{"formula": "MoF2 adsorbed on Mo(111)", "xc": "rev-vdW-DF2", "shortest Mo-Mo bond length at the adsorbate/surface interface [angstrom]": 2.47, "closest F(ads)–Mo(surf) contact [angstrom]": 2.09, "longest Mo–F bond in the adsorbed species [angstrom]": 2.14}